Simulation summary

r2SCAN meta-GGA predicts that ZrNb2B6 (P6/mmm) has a width of the photon-energy range with hyperbolic dispersion of 0.00 eV and a mean imaginary dielectric constant ε₂ due to interband transitions at wavelengths of 800 to 2500 nm of 31.
r2SCAN meta-GGA gives HfTi2NiPd3As4 (Pm) a N(E_F) including spin-orbit coupling of 0.13 per eV per atom.
r2SCAN+rVV10 predicts that Rb2HgTcCl6 (C2/m) has a c-axis hole mass m_h,c of 0.71 m_0 and a b-axis hole mass m_h,b of 2.8 m_0.
r2SCAN meta-GGA gives Ca2MnNi3Ge4 (P-4m2) a net spin moment of 0.0 μ_B/atom.